Computed values

formula, space group, method, remark, theoretical band gap [eV]
AuAsO2, P21/m, r2SCAN, doubtful: it relaxed to a cell whose proportions differ from the given one's by over 8%, 1.34